r2SCAN+U run on AgCoF5 (space group C2/c), (001) surface, ending in half a plane of F over F and F finished: filled surface states above valence top = 0.16 eV, tensile surface stress averaged over directions = 0.3 N/m
r2SCAN+U run on SrVF5 (space group P21/c), (001) surface, ending in F over F and F finished: filled surface states above valence top = 0.19 eV, tensile surface stress averaged over directions = 0.6 N/m
DFT (r2SCAN) run on hexagonal CuLuO2(10-10) (space group P63/mmc), terminated by CuO2 over 2 Lu finished: filled surface states above valence top = 0.32 eV, empty surface states below conduction bottom = 0.14 eV, tensile surface stress averaged over directions = 0.4 N/m
r2SCAN+rVV10 run on Ba3As4 (space group Fdd2), (010) surface, ending in BaAs over BaAs2 finished: filled surface states above valence top = 0.11 eV, tensile surface stress averaged over directions = 0.8 N/m